Calculated properties

| Compound | Space group | Case | Theory | Atomic volume [A^3/atom] |
|---|---|---|---|---|
| orthorhombic CoPtPdNi | Cmmm | +1% uniaxial deformation along [001] | EAM (force field) | 12.9 |
| trigonal WTa2 | P-3m1 | - | DFT-r2SCAN | 17.2 |